{"formula": "4H-SiC", "sg": "No. 186", "case": "Sc-for-Si substitution adjacent to a Si antisite on the C site, 4H polytype, charge 0, spin 1/2, on the quasi-cubic site of C and the quasi-cubic site of Si, about C3v symmetry, nucleus: C with 3 Si at 1.82 to 1.86 Å and 1 Sc at 2.07 Å, 3.22 Å from the atom with the most spin, mean of 3 alike", "xc": "DFT-HSE06", "isotropic ¹³C hyperfine coupling a [MHz]": 7.41, "axial ¹³C hyperfine coupling b (A∥ = a + 2b) [MHz]": 3.15, "net spin on the atom (in its Voronoi cell) [electrons]": 0.029, "net s spin on the atom (in its PAW sphere) [electrons]": 0.001, "net p spin on the atom (in its PAW sphere) [electrons]": 0.014}